First-principles data

We ran r2SCAN on As1 B1 Ge4 Mn6 Nb6 (space group No. 189) and found that its rigidity modulus is 97 GPa and its Young's modulus is 242 GPa.
When Rh2MnSi (space group Fm-3m) is calculated with r²SCAN+rVV10, the calculated E_g is 0.0 eV.
When Ni₂CuC₂ (nickel copper carbide) (space group No. 166) is calculated with r2SCAN, the theoretical density is 5.84 g/cm^3, the energy relative to the most stable decomposition products is 294 meV per atom, the cohesive energy is 5.39 eV/atom and the density of states at the Fermi level is 0.38 per eV per atom.
We ran r²SCAN+rVV10 on Au₂Sn₂O₃ (gold tin oxide) (space group No. 31) and found that its enthalpy of formation is -1.2 eV/atom.